heavily calcium-doped GaAs (F-43m, 1.4×10²¹ dopant atoms/cm³ on 6.25% of the gallium sites), periodic dopants in charge state q = 0, undoped lattice parameters from r2SCAN, w/o SOC by TASK on r2SCAN geometries (remark: not checked against measurements) => energy of the conduction valley at L relative to the band edge (undoped host) 0.340 eV, change on doping in the energy of the conduction valley at L relative to the band edge -0.041 eV
heavily sulfur-doped GaSb (F-43m, 1.1×10²¹ dopant atoms/cm³ on 6.25% of the antimony sites), periodic impurity array (q = 0), undoped r2SCAN+rVV10 latt. params., w/o SOC by HSE06 on r2SCAN geometries (remark: not checked against measurements) => energy of the conduction valley at L relative to the band edge (undoped host) 0.178 eV, change on doping in the energy of the conduction valley at L relative to the band edge 0.348 eV, energy of the conduction valley at 0.81 of the way from Γ to X relative to the band edge (undoped host) 0.527 eV, change on doping in the energy of the conduction valley at 0.81 of the way from Γ to X relative to the band edge 0.358 eV
heavily copper-doped ZnTe (F-43m, 1.1×10²¹ dopant atoms/cm³ on 6.25% of the zinc sites), periodic impurity array (q = 0), undoped r2SCAN+rVV10 latt. params., w/o SOC by HSE06 on r2SCAN geometries (remark: not checked against measurements) => energy of the conduction valley at L relative to the band edge (undoped host) 0.398 eV, change on doping in the energy of the conduction valley at L relative to the band edge 0.000 eV
heavily carbon-doped AlSb (F-43m, 1.1×10²¹ dopant atoms/cm³ on 6.25% of the aluminum sites), periodic impurity array (q = 0), undoped r2SCAN+rVV10 latt. params., w/o SOC by LAK on r2SCAN geometries (remark: not checked against measurements) => energy of the conduction valley at L relative to the band edge (undoped host) 0.216 eV, energy of the conduction valley at Γ relative to the band edge (undoped host) 0.705 eV, change on doping in the energy of the conduction valley at Γ relative to the band edge 0.190 eV
SiGe (F-43m) with Mn on 3.12% of the Si sites (7.3×10²⁰ cm⁻³), ordered alloy, periodic array of neutral dopants, at the undoped r2SCAN lattice, no spin-orbit coupling by HSE06 on r2SCAN geometries (remark: not checked against measurements) => energy of the conduction valley at L relative to the band edge (undoped host) 0.427 eV, change on doping in the energy of the conduction valley at L relative to the band edge 0.028 eV
GaP (F-43m) with Si on 3.12% of the Ga sites (7.7×10²⁰ cm⁻³), periodic array of neutral dopants, at the undoped r2SCAN lattice, no spin-orbit coupling by LAK on r2SCAN geometries (remark: not checked against measurements) => energy of the conduction valley at L relative to the band edge (undoped host) 0.230 eV, change on doping in the energy of the conduction valley at L relative to the band edge 0.040 eV, energy of the conduction valley at Γ relative to the band edge (undoped host) 0.665 eV, change on doping in the energy of the conduction valley at Γ relative to the band edge 0.076 eV